First-principles data

According to HSE06 ΔSCF on r²SCAN+rVV10 geometries, a surface O atom (bonded to 3 Al; 1.3 Å below the adsorbate-free surface's top heavy atom) beside intact adsorbed MeOH on clean amorphous Al₂O₃ (adsorbate coverage of 0.90 per nm²) (remark: one small patch, and a learned potential made the glass; at best metastable, as a reacted form is lower) has an O 1s BE (vs. E_vac of the adsorbate-free surface, one-point calibration to experiment) of 537.39 eV and an O 1s chemical shift referenced to the substrate's own O 1s line of 0.56 eV.
According to r²SCAN ΔSCF on r²SCAN+rVV10 geometries, a surface O atom (bonded to H and Si, and to Al of the adsorbate; donating an H bond to O; level with the adsorbate-free surface's top heavy atom) beside the adsorbed product of the step O-H* + AlMe3 → O-AlMe2* + CH4 on (0001) face of low quartz (α-SiO₂), terminated by geminal silanols at 9.7 per nm² (adsorbate coverage of 0.70 per nm²) (remark: its lab check passed, but had no case like this; the product may have lower forms) has an O 1s BE (vs. E_vac of the adsorbate-free surface, one-point calibration to experiment) of 539.33 eV, an O 1s chemical shift referenced to the substrate's own O 1s line of 1.33 eV, an O 1s XPS shift due to initial-state effects, measured from the substrate's own peak of 1.04 eV and an O 1s core-level shift from the substrate line (final-state part only) of 0.29 eV.
According to HSE06 ΔSCF on r²SCAN+rVV10 geometries, a surface O atom (bonded to 2 Hf; accepting an H bond from O; 0.7 Å below the adsorbate-free surface's top heavy atom) beside reacted O3 (split into HO2 (with H from the slab, on Hf) and H2NO (with NH2 from the slab, with no bond to the surface)) on amine-functionalized monoclinic HfO₂(001) bearing 3.8 bridging NH₂ and 3.8 bridging OH groups per square nanometer (adsorbate coverage of 0.95 per nm²) (remark: its lab check passed, but had no case like this; the surface is metastable, as it has a lower form; other products may be lower) has an O 1s BE (vs. E_vac of the adsorbate-free surface, one-point calibration to experiment) of 533.98 eV and an O 1s chemical shift referenced to the substrate's own O 1s line of -0.72 eV.
According to HSE06 ΔSCF on r²SCAN+rVV10 geometries, a surface O atom (bonded to 2 Ti, and to Hf of the adsorbate; 1.3 Å below the adsorbate-free surface's top heavy atom; one of 2 alike) beside intact adsorbed HfBr4 on (001)-oriented anatase TiO₂ after surface hydroxylation (4.7 × 10¹⁴ terminal OH groups/cm²) (adsorbate coverage of 0.78 per nm²) (remark: its lab check passed, but had no case like this; the real surface's full reconstruction is left out) has an O 1s BE (vs. E_vac of the adsorbate-free surface, one-point calibration to experiment) of 535.54 eV and an O 1s chemical shift referenced to the substrate's own O 1s line of -0.21 eV.
At the r²SCAN ΔSCF on r²SCAN+rVV10 geometries level, a surface O atom (bonded to H, and to O of the adsorbate; 0.2 Å above the adsorbate-free surface's top heavy atom) beside reacted atomic O (turned into HO2 (with OH from the slab, on Ga)) on β-phase Ga₂O₃ (010) facet with a hydroxyl layer of 5.8 terminally bound and 5.8 bridge-bonded OH per nm² (adsorbate coverage of 0.73 per nm²) (remark: its lab check passed, but had no case like this; other products may be lower; less sure, as electrons probably drifted into a level that the hole pulls down) shows an O 1s BE (vs. E_vac of the adsorbate-free surface, one-point calibration to experiment) of 538.84 eV, an O 1s chemical shift referenced to the substrate's own O 1s line of 3.10 eV and an O 1s core-level shift from the substrate line (final-state part only) of 1.14 eV.
At the PBEsol ΔSCF on r²SCAN+rVV10 geometries level, an O atom (bonded to P, and to Ru of the surface) of intact adsorbed BuPO3H2 on Ru(0001), with a quarter layer of O in hcp hollows (2×2) (coverage 0.57 per nm²) (remark: its lab check passed, but had no case like this) shows an EB(O 1s) (EF = 0, calibrated to one experimental line) of 531.17 eV.
According to PBEsol ΔSCF on r²SCAN+rVV10 geometries, a surface O atom (bonded to H and Zn, and to Si of the adsorbate; donating an H bond to O; 0.7 Å above the adsorbate-free surface's top heavy atom) beside intact adsorbed SiH4 on hydroxylated wurtzite ZnO(0001) (5.6 bridging OH/nm²) (adsorbate coverage of 0.92 per nm²) (remark: its lab check passed, but had no case like this; the slab has an unscreened polarization field; the slab's own field lowers the top's lines by roughly 0.2 eV against the substrate's; at best metastable, as a reacted form is lower; a bond of the surface opens) has an O 1s BE (vs. E_vac of the adsorbate-free surface, one-point calibration to experiment) of 535.13 eV and an O 1s chemical shift referenced to the substrate's own O 1s line of 1.60 eV.
At the PBEsol ΔSCF on r²SCAN+rVV10 geometries level, a surface O atom (bonded to Si, and to Ta of the adsorbate; accepting an H bond from N; level with the adsorbate-free surface's top heavy atom) beside intact adsorbed TaCl5 on β-Si3N4(0001) with 6.0 OH and 6.0 NH per nm² (coverage 0.67 per nm²) (remark: its lab check passed, but had no case like this; the surface is metastable, as it has a lower form; a bond of the surface opens) shows an O 1s BE (vs. E_vac of the adsorbate-free surface, one-point calibration to experiment) of 536.68 eV.
At the r²SCAN ΔSCF on r²SCAN+rVV10 geometries level, a surface O atom (bonded to H and 3 Y; 0.2 Å above the adsorbate-free surface's top heavy atom) beside reacted acetylacetone (enol) (split into C5H7O2 (on Y) and H (on O)) on bixbyite Y₂O₃ exposing an adsorbate-free (111) plane (adsorbate coverage of 0.52 per nm²) (remark: its lab check passed, but had no case like this; other products may be lower) shows an O 1s BE (vs. E_vac of the adsorbate-free surface, one-point calibration to experiment) of 536.52 eV, an O 1s chemical shift referenced to the substrate's own O 1s line of 2.71 eV, an O 1s XPS shift due to initial-state effects, measured from the substrate's own peak of 1.34 eV and an O 1s core-level shift from the substrate line (final-state part only) of 1.37 eV.
According to PBEsol ΔSCF on r²SCAN geometries, an O atom (bonded to 3 Hf at 1.99 to 2.31 Å; 2.7 Å from the defect's centre; 4.0 Å into the amorphous HfO2 from the electrode's outer plane) at interstitial O (1.9 Å into the amorphous HfO2 from the electrode's outer plane) in a stack of TiN(001)/a-HfO₂/TiN(001) MIM structure (remark: atoms' shifts narrowly missed their lab check; one small model of the interface; the stack has a lower, rebuilt form; includes a wider rearrangement of the stack; atoms move off their sites; the oxide's binding energies are probably too high) has an O 1s core-electron binding energy (CEBE) from the Fermi level, with one-line calibration to experiment of 530.71 eV.
According to r²SCAN ΔSCF on r²SCAN+rVV10 geometries, an O atom (bonded to C; one of 3 alike) of intact adsorbed W(CO)6 on clean W(110) (adsorbate coverage of 0.88 per nm²) (remark: its lab check passed, but had no case like this; partly dissociated, with a bond stretched by over 18%; at best metastable, as a reacted form is lower; a charge-transfer final state, so the main line may lie higher) has an EB(O 1s) (EF = 0, calibrated to one experimental line) of 532.59 eV.
At the r²SCAN ΔSCF on r²SCAN+rVV10 geometries level, a surface O atom (bonded to 2 Ir, and to Ti of the adsorbate; 0.3 Å above the adsorbate-free surface's top heavy atom) beside reacted TiBr4 (split into Br3Ti (on Ir and O) and Br (on Ir)) on Ir(111) with a quarter monolayer of O adsorbed at fcc hollows in a (2×2) pattern (adsorbate coverage of 0.98 per nm²) (remark: its lab check passed, but had no case like this; other products may be lower) shows an EB(O 1s) (EF = 0, calibrated to one experimental line) of 529.73 eV.